DFT results

| Compound | Symmetry | Case | Functional | Remark | Fermi-contact hyperfine coupling a for silicon-29 [MHz] | Axial component b of the ²⁹Si hyperfine tensor (A∥ = a + 2b) [MHz] |
|---|---|---|---|---|---|---|
| alpha-quartz SiO2 | P3221 | As on Si's site next to interstitial F, charge -1, spin 1/2, about C1 symmetry, nucleus: Si with 4 O at 1.59 to 1.63 Å, 3.04 Å from the atom with the most spin | DFT-HSE06 | this charge is never the stable one; the isotropic part lacks core polarization | 8.41 | 0.59 |
| 4H-silicon carbide | - | point defect O<sub>C</sub>, 4H polytype, charge +1, spin 1/2, on the hexagonal site of C, about Cs symmetry, nucleus: Si with 4 C at 1.87 to 1.89 Å, 2.89 Å from the atom with the most spin, mean of 2 alike | PBEsol on HSE06 geometries | the isotropic part lacks core polarization | -35.2 | -1.66 |
| diamond cubic silicon | - | In<sub>Si</sub>-In<sub>Si</sub> complex, charge -1, spin 1/2, about D3d symmetry, nucleus: Si with 4 Si at 2.34 to 2.36 Å, 7.55 Å from the atom with the most spin, mean of 6 alike | DD-PBE0 on HSE06 geometries | the isotropic part lacks core polarization | -4.04 | -1.04 |
| beta-silicon nitride | - | Vac<sub>N</sub>-Si<sub>N</sub> complex, charge -1, spin 1/2, on the N site with 3 Si at a mean 1.74 Å and the N site with 3 Si at a mean 1.74 Å, about C1 symmetry, nucleus: Si with 3 N at 1.75 to 1.77 Å, with the most spin | PBEsol on HSE06 geometries | this charge is never the stable one; the isotropic part lacks core polarization | -667 | -35.2 |